Calculated properties

According to DFT (PBEsol), MgCu2In2S5 (magnesium copper indium sulfide) (Cm) (+4.5% biaxial strain in the (010) plane) has a lowest q = 0 optical phonon frequency ν_opt (minus sign if imaginary) of 49.99 cm-1.
At the PET-OMat-S (machine-learned potential) level, TaNbW2B2 (tantalum niobium tungsten boride) (Pm) shows a highest Γ-point phonon frequency of the simulation cell of 713.7 cm-1.
At the DFT (PBEsol) level, KLiGeF6 (P312) shows a computed smallest valence-to-conduction band gap at the same k-point of 6.371 eV.
At the PET-OMAD-S (machine-learned potential) level, MgHgGe2As4 (I-4) (-1.2% uniaxial strain along [001]) shows a strain energy per atom of 0.452 meV/atom and a longitudinal stress in uniaxial tension (+) or compression (−) of -0.474 GPa.
According to r2SCAN+D4, CsRbAgCl7 (cesium rubidium silver chloride) (I-4m2) has a V/N of 30 Å³/atom.
At the SevenNet-0 (machine-learned potential) level, Sc2PbZrO6 (scandium lead zirconium oxide) (R3) shows a bulk elastic modulus of 135 GPa.
At the DFT (PBEsol) level, intermetallic WRh4 (I4/m) shows a bulk elastic modulus of 308 GPa.
At the r2SCAN meta-GGA level, Mg2LaBiO6 (magnesium lanthanum bismuth oxide) (R-3) shows a computed band gap E_g of 2.5 eV.
According to r2SCAN+D3(BJ), In2GaTeSe2 (P3m1) (-0.8% uniaxial strain along [11-20]) has a strain averaged over the two transverse directions of 0.216 %.
According to DFT (PBEsol), α-germanium telluride (R3m) (+1% uniaxial strain along [1-100]) (remark: without LO-TO splitting) has an ω_max(Γ) of 119 cm-1. When unstrained GeTe (rhombohedral, R3m) is measured, the highest zone-centre phonon is 123 cm⁻¹ (A1 mode, Raman).
At the DFT (PBEsol) level, FeCo2PdN (P4/mmm) shows a v_t (polycrystal) of 3.454 km s⁻¹ and a Θ_D (elastic) of 522.3 K.
At the LDA (VWN) level, AuF2 (gold difluoride) (Cmce) (-2% uniaxial strain along [001]) shows a density of electronic states g(E) within roughly 0.2 eV on either side of the Fermi level of 0.489 states/eV per atom.